DFT results

| compound | space group | method | Re εr at 633 nm wavelength | dielectric loss factor ε″ at 633 nm wavelength |
|---|---|---|---|---|
| CuPd4La | #65 | DFT (r2SCAN) | 0.71 | 25 |
| Sn3In3La2 | #47 | DFT (r2SCAN) | -17 | 21 |
| TiTe2 | #166 | r2SCAN+rVV10 | 4.8 | 4.9 |
| InGa4 | Fmmm | DFT (r2SCAN) | -53 | 22 |
| Y5IrZn4 | P4/mmm | DFT (r2SCAN) | -1.1 | 15 |
| ZnCuRhTi | #216 | DFT (r2SCAN) | 5.5 | 23 |
| GaNi2Y4Ge4 | #12 | DFT (r2SCAN) | 4.1 | 20 |
| IrRh | #12 | DFT (r2SCAN) | -16 | 40 |